Calculated properties

TiVAs in P4/nmm, (100) surface, 7.1 Å film; vdW-DF2 (remark: doubtful: it includes the strain energy of another functional's geometry); surface energy σ: 1.53 J/m²
PtNi6Zn2(100) slab in #12, 11.3 Å film; DFT-r2SCAN; surface energy σ: 1.92 J/m²
Ti2Ag(100) slab in #139, 5.8 Å film; DFT-r2SCAN; surface energy σ: 1.94 J/m²
LaRhSn2(100) slab in #63, 11.3 Å film; BEEF-vdW (remark: doubtful: it includes the strain energy of another functional's geometry); surface energy σ: 1.02 J/m²